Calculated properties

Compound	System	Method	Remark	Core-level W 4f7/2 binding energy (from the Fermi level, calibrated to one measured line) [eV]	Core-level W 4f7/2 binding-energy shift (relative to the substrate's own line) [eV]
adsorbate-free W (110) facet	surface W atom (bonded to 10 W, and to Hf of the adsorbate; level with the adsorbate-free surface's top heavy atom) beside the adsorbed product of the step Hf(NMe2)4 → Hf(NMe2)3* + NMe2*, at a coverage of 0.88/nm²	PBEsol ΔSCF on r2SCAN+rVV10 geometries	its lab check passed, but had no case like this; the product may have lower forms	30.94	-0.45